Mo2C in Pbcn, Mn_i diffusion, axes a < c < b by r2SCAN -> QTAIM (Bader) net atomic charge of Mn at the saddle point 0.20 e, magnetic moment of Mn at the transition state 1.85 μB, relaxation volume at the saddle point 14.1 Å3, d_min(Mn-Mo) at the TS 2.13 Å, d_min(Mn-C) at the TS 2.15 Å
ZrC in Fm-3m, Mn migration by the vacancy mechanism, on Zr's site, paired with a vacancy of Zr by r2SCAN -> Bader charge of Mn in the lowest-energy configuration 1.22 e, local magnetic moment on Mn in the most stable configuration 2.78 μB, relaxation volume Ω_rel of the lowest-energy state -4.0 Å3, minimum Mn-C distance in the ground state 2.06 Å
hydroxylated α-cristobalite SiO2(101) (single silanols, 4.9 OH/nm²), Mn atom (in C7H9Mn; bonded to 5 C, and to 2 O of the surface) of the adsorbed product of the step O-H* + Mn(EtCp)2 → O-Mn(EtCp)* + EtCpH, coverage 0.61 per nm² by r2SCAN on r2SCAN+rVV10 geometries (remark: the product may have lower forms) -> ground-state Bader charge of Mn 1.36 e, Mn atomic spin moment (ground state) 4.21 μB
Mn atom inserted into amorphous HfSiO4, charge 0, mean over cells by r2SCAN (remark: a learned potential made the glass) -> Mn Bader charge, transition-state configuration of migration 1.37 e, saddle-point net spin moment for migration 5 μB, dNN(Mn) at the migration transition state 1.95 Å, host strain energy at the saddle point of the hop 6.89 eV
NiSi2 in Fm-3m, point defect Mn_Ni by r2SCAN -> QTAIM atomic charge q(Mn) -0.43 e, local magnetic moment on Mn 0 μB, nearest Mn–Si separation 2.30 Å
V2N in P-31m, Mn_i diffusion by r2SCAN -> Bader charge of Mn in the lowest-energy configuration -0.98 e, local magnetic moment on Mn in the most stable configuration 0 μB, relaxation volume Ω_rel of the lowest-energy state 13.3 Å3, minimum Mn-V distance in the ground state 2.02 Å
TaN in P-6m2, Mn_i diffusion by r2SCAN -> QTAIM (Bader) net atomic charge of Mn at the saddle point -0.23 e, magnetic moment of Mn at the transition state 1.34 μB, relaxation volume at the saddle point 20.6 Å3, d_min(Mn-N) at the TS 1.81 Å, d_min(Mn-Ta) at the TS 2.24 Å